hexagonal Ti5Si3, C incorporated on the Si sublattice, substitution level 1/12 by r2SCAN+rVV10 => density of states within about 0.4 eV of the Fermi energy 0.643 states/eV per atom
L12 CoPt3, Na incorporated on the Co sublattice, substitution level 1/8 by PBEsol => density of states within about 0.4 eV of the Fermi energy 1.246 states/eV per atom, spin polarization near the Fermi level -41.02 %, total spin magnetic moment of the cell 19.49 μ_B, maximum atom-resolved spin moment 2.015 μ_B
tetragonal Ni9Ge2As (P4/mmm), neutral Ge on the Ni site (site 4 of 4), 48-atom host supercell by BEEF-vdW => density of states within about 0.4 eV of the Fermi energy 0.681 states/eV per atom
tetragonal TiPtAuCu (I-4m2), neutral Au vacancy, 32-atom host supercell by PBEsol => density of states within about 0.4 eV of the Fermi energy 0.645 states/eV per atom
Mg2MoPd9 (P4/mmm) by vdW-DF3-opt1 => density of states within about 0.4 eV of the Fermi energy 0.792 states/eV per atom
SnGe4Si (P1) by optPBE-vdW => density of states within about 0.4 eV of the Fermi energy 0.053 states/eV per atom
triclinic In4Al4S7I (P1), close dopant pair by HSE06 => density of states within about 0.4 eV of the Fermi energy 0.050 states/eV per atom
orthorhombic Ge3SeS2 (Ima2) by rev-vdW-DF2 => density of states within about 0.4 eV of the Fermi energy 0.091 states/eV per atom, ΔE_mix vs. Amm2 GeS and Amm2 GeSe 2.213 meV atom⁻¹
YCoAl5 (P4/mmm), Fe substituting for Co, 16.7% Fe by rVV10 => density of states within about 0.4 eV of the Fermi energy 0.325 states/eV per atom
trigonal Co2PtCu4Al3 (P3m1), Zn incorporated on the Cu sublattice (site 4 of 4), substitution level 1/12 by r²SCAN => density of states within about 0.4 eV of the Fermi energy 0.472 states/eV per atom, spin polarization near the Fermi level -23.27 %, total spin magnetic moment of the cell 10.1 μ_B, maximum atom-resolved spin moment 1.829 μ_B
rhombohedral CuSn2SeS3 (R-3m), neutral S vacancy, 28-atom host supercell by r²SCAN => density of states within about 0.4 eV of the Fermi energy 0.253 states/eV per atom
hexagonal Mg6YAg4 (P-6m2), neutral Mg vacancy (4-fold site), 33-atom host supercell by PBEsol => density of states within about 0.4 eV of the Fermi energy 0.440 states/eV per atom
orthorhombic Mo5B2P (Fmmm), Se incorporated on the P sublattice, substitution level 1/4 by LDA => density of states within about 0.4 eV of the Fermi energy 0.657 states/eV per atom
tetragonal Zr2RhPt3Si4 (P-4m2), Sc incorporated on the Zr sublattice, substitution level 1/8 by r²SCAN => density of states within about 0.4 eV of the Fermi energy 0.240 states/eV per atom
monoclinic Ir3Ni7 (C2/m), neutral Ni vacancy (site 2 of 4), 30-atom host supercell by HSE06 => density of states within about 0.4 eV of the Fermi energy 0.916 states/eV per atom
orthorhombic Ti2MoWAg6Al6 (Fmmm) by AM05 => density of states within about 0.4 eV of the Fermi energy 0.707 states/eV per atom
Co8CuIrAl10 (P2/m) by r²SCAN => density of states within about 0.4 eV of the Fermi energy 0.411 states/eV per atom, ΔE_mix vs. R-3m Co4CuAl5 and R-3m Co4IrAl5 -2.689 meV atom⁻¹
hexagonal Pt2Si3 (P63/mmc), Bi incorporated on the Si sublattice (6-fold site), Bi doping level: 16.7% by LDA (VWN) => density of states within about 0.4 eV of the Fermi energy 0.381 states/eV per atom
hexagonal HfPtAl (P-62c) by r²SCAN => density of states within about 0.4 eV of the Fermi energy 0.364 states/eV per atom
monoclinic V3Mo8 (C2/m), Cr incorporated on the vanadium sublattice (site 2 of 2), substitution level 1/9 by SOGGA11 => density of states within about 0.4 eV of the Fermi energy 0.606 states/eV per atom
Fe6Co5Pd (P-3m1) by HISS (remark: doubtful: the cells may be in different spin or electronic states, so their differences needn't come from the stated change) => density of states within about 0.4 eV of the Fermi energy 0.309 states/eV per atom, spin polarization near the Fermi level -38.85 %, maximum atom-resolved spin moment 3.565 μ_B
tetragonal Ca2Pt3CuGa4 (P-4m2) by HSE06 => density of states within about 0.4 eV of the Fermi energy 0.410 states/eV per atom
tetragonal In6GaBi (P4/mmm), neutral Ga self-interstitial, 32-atom host supercell by r²SCAN => density of states within about 0.4 eV of the Fermi energy 0.426 states/eV per atom
tetragonal BaSr2Zn (P4mm), neutral Zn vacancy, 32-atom host supercell by r2SCAN+SOC => density of states within about 0.4 eV of the Fermi energy 1.046 states/eV per atom